Compound; Method; Remark; Result
Nb(110) [Im3̄m]/CuGaS₂(103) [I4̄2d], fit 4; r2SCAN+rVV10; this method failed a lab check: work of separation; interfacial work of separation 2.88 J/m2
CaNb₂O₆(010) [Pbcn]/ZrO₂(001) [P4₂/nmc]; r2SCAN+rVV10; -; "interfacial work of separation 2.38 J/m2; d_min (film–substrate) 2.08 Å; interface dipole barrier -0.794 eV"
CaO₂H₂(0001) [P3̄m1]/Ge(111) [Fd3̄m]; r2SCAN+rVV10; -; "interfacial work of separation 0.271 J/m2; d_min (film–substrate) 2.53 Å; interface dipole barrier -0.816 eV"
Ti₃AlC(100) [Pm3̄m]/TbHg(100) [Pm3̄m]; r2SCAN+rVV10; -; "interfacial work of separation 2.75 J/m2; d_min (film–substrate) 2.45 Å; Φ(Ti₃AlC) − Φ(TbHg) 0.964 eV"
LaZn₅(101̄0) [P6/mmm]/Hf₃AlN(001) [Cmcm]; r2SCAN+rVV10; -; "interfacial work of separation 2.94 J/m2; d_min (film–substrate) 2.41 Å; Φ(LaZn₅) − Φ(Hf₃AlN) 0.180 eV"
Pm-3m PrHg(110) on Fm-3m Cu(111); r2SCAN+rVV10; -; "interfacial work of separation 2.46 J/m2; d_min (film–substrate) 2.61 Å; Φ(PrHg) − Φ(Cu) -1.50 eV"
Pm-3m ZrRu(110) on I4/mmm SrO2(001); r2SCAN+rVV10; this method failed a lab check: work of separation; interfacial work of separation 6.68 J/m2
W(110)/MoN(101̄1) stack; r2SCAN+rVV10; -; "interfacial work of separation 5.09 J/m2; interfacial work of adhesion (bounded above by 2γ of the metal) 5.09 J/m2; equilibrium wetting angle θeq 72.5 °; metal–substrate distance 1.99 Å"
Pnma MoO3(100) on C2/c Ta2O5(110); r2SCAN+rVV10; -; "interfacial work of separation 0.389 J/m2; d_min (film–substrate) 2.21 Å; interface dipole barrier -0.260 eV"
RuAl(110) [Pm3̄m]/GdAlO₃(100) [Pnma]; r2SCAN+rVV10; this method failed a lab check: work of separation; interfacial work of separation 1.70 J/m2
I-42d CuAlSe2(110) on I-42d CuGaS2(110); r2SCAN+rVV10; -; "interfacial work of separation 1.31 J/m2; d_min (film–substrate) 2.23 Å; interface dipole barrier -0.0248 eV"
KLaTe₂(101̄4) [R3̄m]/SrTe(100) [Fm3̄m]; r2SCAN+rVV10; -; "interfacial work of separation 0.801 J/m2; d_min (film–substrate) 3.26 Å; interface dipole barrier 0.286 eV"
CuGaS₂(110) [I4̄2d]/SiC(110) [F4̄3m]; r2SCAN+rVV10; -; "interfacial work of separation 1.73 J/m2; d_min (film–substrate) 1.85 Å; interface dipole barrier -0.200 eV"
Cs₂Se₃(010) [Cmc2₁]/NaCl(100) [Fm3̄m]; r2SCAN+rVV10; -; "interfacial work of separation 0.252 J/m2; d_min (film–substrate) 3.15 Å; interface dipole barrier -0.971 eV"
Co₂MnSi(110) [Fm3̄m]/ErMg(110) [Pm3̄m], fit 3; r2SCAN+rVV10; -; "interfacial work of separation 3.25 J/m2; d_min (film–substrate) 2.62 Å; Φ(Co₂MnSi) − Φ(ErMg) 0.958 eV"
Fm-3m ThN(100) on Pbca ZnAs(001), fit 2; r2SCAN+rVV10; this method failed a lab check: work of separation; interfacial work of separation 1.39 J/m2